PBEsol + harmonic transition-state theory on rescaled r2SCAN geometries and vibrations gives carbon diffusing interstitially in cubic copper (Cu) [Fm-3m] (remark: the same calculation in r2SCAN missed its lab check on diffusivities) a log10 of the diffusivity in m²/s (100 °C) of -21.8, a log10 of the diffusivity in m²/s (400 °C) of -14.6, a log10 of the diffusivity in m²/s (800 °C) of -11.2, an activation energy of diffusion (Arrhenius slope at 400 °C) of 1.20 eV and a log10 of the diffusion prefactor D0 in m²/s (400 °C) of -5.6.

r2SCAN+rVV10 + harmonic transition-state theory on rescaled r2SCAN geometries and vibrations predicts that C migration by the interstitial mechanism in Ti [P63/mmc] (in the slowest direction, along [001]) (remark: the same calculation in r2SCAN missed its lab check on diffusivities) has a log10 of the diffusivity in m²/s (100 °C) of -34.6, a log10 of the diffusivity in m²/s (400 °C) of -21.8, a log10 of the diffusivity in m²/s (800 °C) of -15.8, an activation energy of diffusion (Arrhenius slope at 400 °C) of 2.13 eV and a log10 of the diffusion prefactor D0 in m²/s (400 °C) of -5.8.

PBEsol + harmonic transition-state theory on rescaled r2SCAN geometries and vibrations predicts that an extra N atom in amorphous Ti37Al27C36 (mean over cells, no tunneling) (remark: not checked against measurements; the glass itself settled at a site, which makes this unsure; for H in metallic glasses such barriers are mostly above the measured ones; a learned potential made the glass; may be off by several orders of magnitude) has a log10 of the diffusivity in m²/s (25 °C) of -34.9, a log10 of the diffusivity in m²/s (100 °C) of -29.2 and a log10 of the diffusivity in m²/s (400 °C) of -19.1.

RPBE + harmonic transition-state theory on rescaled r2SCAN geometries and vibrations predicts that oxygen diffusing interstitially in tetragonal titanium aluminum nitride TiAlN2 [I4_1/amd] (at rest O takes a site of N and pushes that atom out, in the slowest direction, along [001]) (remark: not checked against measurements; most of the impurity would be trapped at vacancies, so a measured diffusivity would be lower) has a log10 of the diffusivity in m²/s (100 °C) of -38.6, a log10 of the diffusivity in m²/s (400 °C) of -24.2, a log10 of the diffusivity in m²/s (800 °C) of -17.6, an activation energy of diffusion (Arrhenius slope at 400 °C) of 2.39 eV and a log10 of the diffusion prefactor D0 in m²/s (400 °C) of -6.3.